First-principles data

Within AM05, a neutral missing Ag atom (v(Ag)) in Ag₂Cr₃TaS₈ [R3̄m, no. 166] (28 atoms per supercell) is found to have an electronic density of states near the Fermi level (within about 0.4 eV) of 0.348 states/eV per atom, a DOS spin polarization near EF of 70.61 %, a total spin moment ms of the cell of 17.04 μ_B and a largest on-site spin moment of 2.745 μ_B.
Zr replacing Sc (Zr(Sc)) in ScFe₂CP [Cmcm, no. 63] (substituted fraction x = 1/6) was studied in HSE06, where its electronic density of states near the Fermi level (within about 0.4 eV) equals 0.292 states/eV per atom.